DFT-PBEsol predicts that the magnesium mercury oxide MgHgO₂ in R3̄m has a bulk modulus of 103 GPa.
hybrid DFT (HSE06) predicts that In₃ZnAsS₄ in P1 has a bulk modulus of 32 GPa.
DFT-PBEsol predicts that the Zr-Au-Cu-Al compound ZrAuCuAl in F4̄3m has a bulk modulus of 147 GPa.
PET-OMat-S (machine-learned potential) gives the rubidium sodium magnesium arsenide RbNaMg₂As₂ in P4mm a bulk modulus of 18 GPa.
PET-OMat-S (machine-learned potential) predicts that the Sc-Ru-Ni-Al compound ScRuNiAl in F4̄3m has a bulk modulus of 152 GPa.
DFT (r2SCAN) predicts that IrPt2Ag in Pmmm has a bulk modulus of 233 GPa.
hybrid DFT (HSE06) predicts that the barium strontium tin nitride BaSr₂SnN in P4/mmm has a bulk modulus of 39 GPa.
DFT-PBEsol gives HfTi2Re in Immm a bulk modulus of 150 GPa.
SevenNet-l3i5 (machine-learned potential) gives the hafnium zirconium tin oxide HfZrSn₂O₈ in C2 a bulk modulus of 160 GPa.
PET-OMat-S+D3(BJ) (machine-learned potential) gives IrPS in Pmn2₁ a bulk modulus of 195 GPa.
DFT-PBEsol gives the Hf-Nb-Ru-Zn compound Hf₃NbRu₂Zn₂ in I4mm a bulk modulus of 167 GPa.
PET-OMAD-S (machine-learned potential) predicts that YGa6AlN8 in P-42m has a bulk modulus of 169 GPa.
vdW-DF2 predicts that WZrS₃Te in P3m1 has a bulk modulus of 30 GPa.
PET-MAD-S 1.6 (machine-learned potential) gives Rb2AuBr in Fm-3m a bulk modulus of 24 GPa.
PET-OMAD-S (machine-learned potential) predicts that Ba₂N₂Cl in C2/c has a bulk modulus of 39 GPa.
MACE-MPA-0 (machine-learned potential) gives Ir₃Mn₃Mo₃Si₂Ge in Imm2 a bulk modulus of 245 GPa.